Calculations on Zr2Pd3Cd in P4/mmm with r2SCAN yield a calculated band gap of 0.00 eV.
With r2SCAN+U, we obtain for sarcopside Fe3(PO4)2 in P21/c a lowest optical vibration of 79 cm⁻¹.
Calculations on Cu5V2O10 in P-1 (temperature: 300) with Boltzmann equation in PET-OMat, on a structure that the potential relaxed and DFT didn't yield a mean lattice thermal conductivity at 300 K by the Boltzmann equation in a learned potential of 2.04 W/(m K), a lattice thermal conductivity in its best direction at 300 K by the Boltzmann equation in a learned potential of 3.08 W/(m K), a lattice thermal conductivity in its worst direction at 300 K by the Boltzmann equation in a learned potential of 1.16 W/(m K), a ratio of the best direction's lattice thermal conductivity to the worst's at 300 K by the Boltzmann equation in a learned potential of 2.66, a mean lattice thermal conductivity with one isotope of each element at 300 K by the Boltzmann equation in a learned potential of 2.04 W/(m K) and a mean width of the phonons, as a share of their frequency, at 300 K by the Boltzmann equation in a learned potential of 4.58 %.
With r2SCAN+rVV10, we obtain for Mg2AsN3 in Cmc2_1 a lattice thermal conductivity in its best direction at 300 K by the Boltzmann equation in r2SCAN of 51.29 W/(m K).
With r2SCAN, we obtain for BiTiO4 in P-1 a volume of 12.2 Å³ per atom.
With r2SCAN+rVV10, we obtain for Ba4GeAs4 in P-43n a net moment of 0.00 μB per atom.
Calculations on CuHg2AlTe4 in I-4 with r2SCAN+rVV10 yield a bulk modulus of 50 GPa.
Calculations on SrNdAlO4 in I4mm with derived from HSE06, and from the Bethe-Salpeter equation (on r2SCAN's bands, from G0W0's gap), with any spin-orbit correction yield a photon energy of the first bright exciton, with its try's spin-orbit shift of 5.48 eV.
With r2SCAN, we obtain for NdThCo4 in R3m a density of 10.39 g/cm³, an energy above competing phases of 92 meV/atom and a states at Fermi level of 0.52 per eV per atom.
Calculations on Y5SiS4 in I4/m with r2SCAN yield a spin polarisation of the current, negative for the minority spin of 0.00 %, a lowest plasma frequency of any direction of 4.62 eV, a highest plasma frequency of any direction of 5.28 eV, a resistivity times mean free path of 16.7 10⁻¹⁶ Ω m², a resistivity times mean free path, along the best axis of 14.3 10⁻¹⁶ Ω m² and a resistivity times mean free path, along the worst axis of 18.2 10⁻¹⁶ Ω m².
Calculations on BaGe in Cmcm with r2SCAN yield a density of 5.27 g/cm³, an energy above competing phases of -30 meV/atom, a cohesive energy of 3.67 eV/atom and a states at Fermi level of 0.22 per eV per atom.
With r2SCAN, for the best-conducting or the mean polarisation, we obtain for InNb3N4 in Pm-3m (remark: above a zero of ε1 at 2.94 eV that is too damped to count) an energy of the lowest plasmon for the best-conducting or the mean polarisation of 14.33 eV.
Calculations on a (210)-oriented surface of Co2Ge in Pnma with r2SCAN yield a surface energy of 1.41 J/m².
With r2SCAN+rVV10, we obtain for Al2Si4O10(O2) in P-1 a lattice thermal conductivity in its best direction at 300 K by the Boltzmann equation in r2SCAN of 30.81 W/(m K).
Calculations on BaSrCe2O6 in Pmc21 (wavelength: 248, thickness: 2000, diameter: 50, bias: 3, gap: HSE06, bands: semilocal) with HSE06, with r2SCAN's spin-orbit correction yield a calculated band gap in the photodiode of 3.94 eV.
Calculations on In4SbS8 in F-43m with r2SCAN yield a spin polarisation of the current, negative for the minority spin of 0.00 %, a lowest plasma frequency of any direction of 2.05 eV, a highest plasma frequency of any direction of 2.05 eV, a resistivity times mean free path of 65.8 10⁻¹⁶ Ω m², a resistivity times mean free path, along the best axis of 65.8 10⁻¹⁶ Ω m² and a resistivity times mean free path, along the worst axis of 65.8 10⁻¹⁶ Ω m².
Calculations on Li8SiO6 in P63cm with Boltzmann equation in r2SCAN yield a share of the lattice thermal conductivity that is tunnelling between modes in r2SCAN at 300 K of 9.20 %, a ratio of the best direction's lattice thermal conductivity to the worst's at 300 K by the Boltzmann equation in r2SCAN of 1.15, a lattice thermal conductivity in its worst direction at 300 K by the Boltzmann equation in r2SCAN of 7.87 W/(m K), a mean width of the phonons, as a share of their frequency, in r2SCAN at 300 K of 2.1 % and a mean lattice thermal conductivity at 300 K by the Boltzmann equation in r2SCAN of 8.66 W/(m K).
Calculations on Sr3Cu4Sb4 in C2/m with isotropic Eliashberg theory in r2SCAN yield a superconducting temperature by isotropic Eliashberg theory in r2SCAN of 0.0 K.
With HSE06, we obtain for delafossite CuFeO2 in R-3m (temperature: 300) a share of the heat-carrying phonons' scattering that is by four-phonon collisions at 300 K by the Boltzmann equation in HSE06 of 10.5 % and a free path beyond which half of the heat is carried at 300 K by the Boltzmann equation in HSE06 of 125.9 nm.
Calculations on Sc4ZrO in C2/c with LDA yield a repulsion by spin fluctuations μₛ of 0.58.
With G₀W₀@r2SCAN (with r2SCAN's spin-orbit coupling added), we obtain for GaAlI4 in Pnna a calculated least direct gap by G0W0 with spin-orbit coupling of 5.25 eV and a calculated excess of the least direct gap over the band gap by G0W0 with spin-orbit coupling of 0.00 eV.
With r2SCAN+rVV10, we obtain for a (010)-oriented surface of BaFeF4 in Cmc2_1 an ionization potential of 3.69 eV.
With r2SCAN, we obtain for a (101)-oriented surface of V3BO6 in Pnma a work function of 4.29 eV.
Calculations on the (110) surface of Gd2(CN2)NBr in Cmmm with r2SCAN yield a surface energy of 0.85 J/m².